Computed values

α-AlF3 [R-3c], Ge on Al's site by hybrid DFT (HSE06) => shortest Ge–F bond length, q = +1 1.79 Å, germanium displacement from the lattice site in the +1 charge state 0.00 Å, shortest Ge–F bond length, q = -1 2.11 Å, germanium displacement from the lattice site in the -1 charge state 0.01 Å
orthorhombic YF3, point defect Ge_{Y} by DD-RSH-CAM => shortest Ge–F bond length, q = -3 2.23 Å, germanium displacement from the lattice site in the -3 charge state 0.72 Å
rutile MgF2 [#136], point defect Ge_{Mg} by DFT (r2SCAN) => shortest Ge–F bond length, q = +2 1.81 Å, germanium displacement from the lattice site in the +2 charge state 0.00 Å, shortest Ge–F bond length, q = -1 2.18 Å, germanium displacement from the lattice site in the -1 charge state 0.02 Å